Calculated properties

At the DFT-r2SCAN level, Cs<sub>6</sub>OSe<sub>2</sub> (#164) (pressurized to 1.5 GPa) shows a m<sub>e</sub>* of 0.47 m_0.